Calculations on one potassium atom on a free-standing, defect-free hexagonal BN monolayer (adsorption geometry, 72-atom sheet under periodic boundary conditions) with HSE06+rVV10 on r2SCAN+rVV10 geometries yield an E_HOMO vs. vacuum level on the side with the atom of -2.64 eV and a LUMO energy referenced to vacuum at the atom-bearing face of -1.82 eV.

With r2SCAN+rVV10, we obtain for 1H-MoS2 monolayer, free-standing, with two side-by-side S vacancies in the upper S plane and one Na atom (where the adatom comes to rest from above, 2D periodic sheet model with 79 atoms) an E_HOMO vs. vacuum level on the side with the atom of -4.92 eV and a LUMO energy referenced to vacuum at the atom-bearing face of -4.45 eV.